optB88-vdW//r2SCAN+rVV10 run on Cu(111) (clean surface), dicarbonyl(cyclopentadienyl)cobalt adsorbed on a full inhibitor layer of acetic acid (bound by AcOH → C2H3O2* + ½ H2; 6.7 per nm²), less one molecule per cell,, 1.48 nm² periodic slab model (remark: not checked against measurements) finished: adsorption energy for molecular (undissociated) adsorption, negative if favourable = -0.78 eV
rev-vdW-DF2//r2SCAN+rVV10 run on TiN (100), bare, dicarbonyl(cyclopentadienyl)(ethyl)ruthenium adsorbed on a full inhibitor layer of acetic acid (bound by AcOH → C2H3O2* + ½ H2; 5.6 per nm²), less one molecule per cell,, 1.78 nm² periodic slab model (remark: not checked against measurements) finished: adsorption energy for molecular (undissociated) adsorption, negative if favourable = -1.04 eV
r2SCAN+rVV10 run on a-HfO2 with an OH site density of 6.7 sites/nm², diethylzinc adsorbed, 1.19 nm² periodic slab model (remark: not checked against measurements; one patch of a glass that a learned potential made) finished: adsorption energy for molecular (undissociated) adsorption, negative if favourable = -1.06 eV
r2SCAN+rVV10 run on Ru(0001) + (2×2)-O_hcp at θ = 1/4, bis(ethylcyclopentadienyl)ruthenium adsorbed on a full inhibitor layer of butanethiol (bound by BuSH → C4H9S* + ½ H2; 5.7 per nm²), less one molecule per cell,, 1.76 nm² periodic slab model (remark: not checked against measurements; the reference layer relaxed to a lower form) finished: adsorption energy for molecular (undissociated) adsorption, negative if favourable = -0.60 eV
HSE06-D3(BJ)//r2SCAN+rVV10 run on a-SiO2 with an OH site density of 4.1 sites/nm², (cyclopentadienyl)tris(dimethylamido)hafnium adsorbed on a full inhibitor layer of octylphosphonic acid (bound by OctPO3H2 + OH* → PC8H18O3* + H2O; 4.1 per nm²), 1.45 nm² periodic slab model (remark: not checked against measurements; one patch of a glass that a learned potential made; the slab has a lower form) finished: adsorption energy for molecular (undissociated) adsorption, negative if favourable = -0.68 eV
ωB97M-V//r2SCAN+rVV10 run on a-MoO3 with 4.1 OH/nm² (Mo native oxide model), H2O adsorbed on a full inhibitor layer of acetic acid (bound by AcOH + OH* → C2H3O2* + H2O; 4.1 per nm²), 1.46 nm² periodic slab model (remark: r2SCAN+rVV10 missed its lab check on layers' densities and losses; one patch of a glass that a learned potential made) finished: adsorption energy for molecular (undissociated) adsorption, negative if favourable = -0.43 eV
optB88-vdW//r2SCAN+rVV10 run on W(110) (clean surface), tetraisopropoxohafnium adsorbed on a full inhibitor layer of aniline (bound by aniline → C6H6N* + ½ H2; 2.7 per nm²), 1.48 nm² periodic slab model (remark: not checked against measurements) finished: adsorption energy for molecular (undissociated) adsorption, negative if favourable = -1.62 eV
optB88-vdW//r2SCAN+rVV10 run on Mo(110)-(2×1)-O (0.5 ML, threefold hollow sites), tetrakis(dimethylamido)hafnium adsorbed on a full inhibitor layer of butanethiol (bound by BuSH → C4H9S* + ½ H2; 5.0 per nm²), less one molecule per cell,, 1.82 nm² periodic slab model (remark: not checked against measurements; the reference layer relaxed to a lower form) finished: adsorption energy for molecular (undissociated) adsorption, negative if favourable = -0.94 eV